Simulation summary

single Mo adatom on a pseudomorphic two-layer Pd film on Mo(110) | RPBE (remark: the same calculation in r2SCAN+rVV10 missed its lab check on metal adatoms; the adatom is metastable, as it's lower once it enters or rearranges the surface; the adatom is partly embedded, or the surface buckles under it; the added element's arrangement is assumed) | energy of adsorption from the free atom (negative for stable adsorption) -3.648 eV
single adsorbed Rh atom on Rh(111) surface-alloyed with Zr to 25% of the top layer | PBEsol (remark: the same calculation in r2SCAN+rVV10 missed its lab check on metal adatoms; the added element's arrangement is assumed) | energy of adsorption from the free atom (negative for stable adsorption) -5.451 eV
single adsorbed Cu atom on Cu(111) surface-alloyed with Ti to 25% of the top layer | RPBE (remark: the same calculation in r2SCAN+rVV10 missed its lab check on metal adatoms; the added element's arrangement is assumed) | energy of adsorption from the free atom (negative for stable adsorption) -2.472 eV
lone Mo adatom on the Ta-alloyed W(110) surface, with Ta in 25% of top-layer sites | PBEsol (remark: the same calculation in r2SCAN+rVV10 missed its lab check on metal adatoms; the added element's arrangement is assumed) | energy of adsorption from the free atom (negative for stable adsorption) -6.273 eV
isolated Al atom on pristine Pnma-NiSi(010) (b < a, c) | r2SCAN+rVV10 (remark: this method missed its lab check on metal adatoms; the thin slab distorts; the surface is metastable, as it has a lower form) | energy of adsorption from the free atom (negative for stable adsorption) -4.513 eV
a single Cu adatom on monolayer h-BN | rev-vdW-DF2 (remark: the same calculation in r2SCAN+rVV10 missed its lab check on metal adatoms) | energy of adsorption from the free atom (negative for stable adsorption) -0.360 eV
isolated Ir adatom on strained Ta(110) (in-plane ε$_{xx}$ = ε$_{yy}$ = −1.5%) | r2SCAN+rVV10 (remark: this method missed its lab check on metal adatoms) | energy of adsorption from the free atom (negative for stable adsorption) -8.454 eV
isolated Cu adatom on Ir(111) | r2SCAN+rVV10 (remark: this method missed its lab check on metal adatoms) | energy of adsorption from the free atom (negative for stable adsorption) -3.656 eV